First-principles data

Q: What does HISS give for V2CuGa (P4/mmm)?
A: The cell volume per atom is 12.8 Å^3/atom.